r²SCAN+rVV10 run on Br12 Rb4 Rh1 Sb1 (P4/mmm) finished: Sb quadrupolar coupling constant CQ (absolute value) = 0.783 MHz, highest Sb NQR frequency = 0.235 MHz
r²SCAN shifted to the HSE06 gap+SOC run on As2 O8 Pb1 Th1 (C2/m) finished: photon energy hν at the 1 per micron onset of direct absorption = 5.16 eV, computed onset–gap separation (E_onset − E_gap) = 0.01 eV, photon energy hν at the 10 per micron onset of direct absorption = 5.25 eV, direct absorption coefficient at 589 nm = 0.00 per μm, ideal solar cell efficiency η (thickness L = 0.5 μm, direct absorption) = 0.0 %